Compound  Space group  System  Functional  Result  lab value
GeBi2Te4  R3m  atomically thin sheet, layer count 1  r2SCAN+rVV10  computed VBM–CBM gap 0.63 eV  bulk GeBi2Te4 (R-3m): band gap = 0.2 eV (0 K)
cubic barium chloride(1 1 0) surface  -  12.9 Å thick film  r2SCAN  IP 6.43 eV  -